Simulation summary

B on Si's site next to C on Si's site in 3C-SiC [F-43m] (3C polytype, charge 0, spin 1/2, about Cs symmetry, nucleus: Si with 4 C at 1.87 to 1.91 Å, 1.91 Å from the atom with the most spin, mean of 2 alike) was studied in hybrid DFT (HSE06) (remark: the isotropic part lacks core polarization), where its eigenvalue of A(²⁹Si) closest to zero equals 29.5 MHz, its intermediate-magnitude principal value of the ²⁹Si hyperfine tensor equals 29.7 MHz and its largest-magnitude principal value of the ²⁹Si hyperfine tensor equals 32.2 MHz.

Within hybrid DFT (HSE06), a Ga–S defect pair (Ga_Si–S_Si) in diamond cubic silicon (charge 0, spin 1/2, about C3v symmetry, nucleus: Si with 4 Si at 2.35 to 2.37 Å, 3.78 Å from the atom with the most spin, mean of 6 alike) (remark: probably depends on the cell's size; the isotropic part lacks core polarization) is found to have an eigenvalue of A(²⁹Si) closest to zero of -16.1 MHz, an intermediate-magnitude principal value of the ²⁹Si hyperfine tensor of -17.2 MHz and a largest-magnitude principal value of the ²⁹Si hyperfine tensor of -19.3 MHz.

Si on Hf's site next to Y on Hf's site in HfSiO4 [I41/amd] (charge -2, spin 1/2, about C1 symmetry, nucleus: Si with 3 O at 1.70 to 1.75 Å, part of the defect and with the most spin) was studied in hybrid DFT (HSE06) (remark: the isotropic part lacks core polarization), where its eigenvalue of A(²⁹Si) closest to zero equals -2405 MHz, its intermediate-magnitude principal value of the ²⁹Si hyperfine tensor equals -2407 MHz and its largest-magnitude principal value of the ²⁹Si hyperfine tensor equals -2565 MHz.

A N–vacancy defect pair (N_O–V_O) in zirconium silicate [I41/amd, #141] (charge +2, spin 1/2, about Cs symmetry, nucleus: Si with 3 O at 1.63 Å and 1 N at 1.77 Å, 1.77 Å from the atom with the most spin) was studied in hybrid DFT (HSE06) (remark: the isotropic part lacks core polarization), where its eigenvalue of A(²⁹Si) closest to zero equals 30.1 MHz, its intermediate-magnitude principal value of the ²⁹Si hyperfine tensor equals 31.1 MHz and its largest-magnitude principal value of the ²⁹Si hyperfine tensor equals 33.4 MHz.

Within hybrid DFT (HSE06), a Si–Si defect pair (Si_N–Si_N) in beta-silicon nitride [P63/m, #176] (charge -1, spin 1/2, on the N site with 3 Si at a mean 1.73 Å and the N site with 3 Si at a mean 1.73 Å, about C1 symmetry, nucleus: Si with 3 N at 1.75 to 1.81 Å and 1 Si at 2.17 Å, with the most spin) (remark: this charge is never the stable one; the isotropic part lacks core polarization) is found to have an eigenvalue of A(²⁹Si) closest to zero of -65.4 MHz, an intermediate-magnitude principal value of the ²⁹Si hyperfine tensor of -67.3 MHz and a largest-magnitude principal value of the ²⁹Si hyperfine tensor of -122 MHz.

Within hybrid DFT (HSE06), a Zr–Na defect pair (Zr_Si–Na_i) in alpha-quartz silica (charge 0, spin 1/2, about C1 symmetry, nucleus: Si with 4 O at 1.58 to 1.63 Å, 3.32 Å from the atom with the most spin) (remark: this charge is never the stable one; the isotropic part lacks core polarization) is found to have an eigenvalue of A(²⁹Si) closest to zero of -7.52 MHz, an intermediate-magnitude principal value of the ²⁹Si hyperfine tensor of -7.54 MHz and a largest-magnitude principal value of the ²⁹Si hyperfine tensor of -9.66 MHz.

Co on Si's site in zinc-blende SiGe [F-43m] (an ordered alloy, charge -1, spin 1, about Cs symmetry, nucleus: Si with 4 Ge at 2.39 to 2.41 Å, 3.93 Å from the atom with the most spin, mean of 4 alike) was studied in hybrid DFT (HSE06) (remark: the isotropic part lacks core polarization), where its eigenvalue of A(²⁹Si) closest to zero equals -8.17 MHz, its intermediate-magnitude principal value of the ²⁹Si hyperfine tensor equals -8.53 MHz and its largest-magnitude principal value of the ²⁹Si hyperfine tensor equals -11.5 MHz.

Within hybrid DFT (HSE06), a Mg–Si defect pair (Mg_Zr–Si_Zr) in m-zirconium dioxide (charge -1, spin 1/2, about C1 symmetry, nucleus: Si with 4 O at 1.60 to 1.68 Å, part of the defect, 3.28 Å from the atom with the most spin) (remark: this charge is never the stable one; the isotropic part lacks core polarization) is found to have an eigenvalue of A(²⁹Si) closest to zero of 0.58 MHz, an intermediate-magnitude principal value of the ²⁹Si hyperfine tensor of 1.87 MHz and a largest-magnitude principal value of the ²⁹Si hyperfine tensor of 1.97 MHz.

Within hybrid DFT (HSE06), Mn incorporated on the Si sublattice (Mn_Si) in sinoite (disilicon dinitride oxide) (charge -2, spin 5/2, about C1 symmetry, nucleus: Si with 1 O at 1.64 Å and 3 N at 1.64 to 1.75 Å, 3.21 Å from the atom with the most spin) (remark: the isotropic part lacks core polarization) is found to have an eigenvalue of A(²⁹Si) closest to zero of -2.80 MHz, an intermediate-magnitude principal value of the ²⁹Si hyperfine tensor of -3.04 MHz and a largest-magnitude principal value of the ²⁹Si hyperfine tensor of -4.24 MHz.